Simulation summary

Formula & Theory & Remark & Hopping rate per path along the step edge, at its foot, at 25 °C [s⁻¹] & Hopping rate per path along the step edge, at its foot, at 100 °C [s⁻¹] & Hopping rate per path along the step edge, at its foot, at 250 °C [s⁻¹] & Hopping rate per path along the step edge, at its foot, at 400 °C [s⁻¹] \\
\hline
a single Cu adatom at a close-packed step, with Ni in every second site of its edge, of Cu(100) & transition-state theory on PBEsol with r²SCAN+rVV10's prefactor & the same calculation in r2SCAN+rVV10 missed its lab check on barriers; the added element's arrangement is assumed & 780000 & 1.7e+07 & 5.9e+08 & 4.1e+09 \\
one adsorbed Ir atom at an A-type step (square microfacet) of Ir(111) with an alternating Ir–In step edge & transition-state theory on PBEsol with r²SCAN+rVV10's prefactor & the same calculation in r2SCAN+rVV10 missed its lab check on barriers; the adatom is metastable, as it's lower once it enters or rearranges the surface; the added element's arrangement is assumed & 1.4e-09 & 2.9e-05 & 2.3 & 1200 \\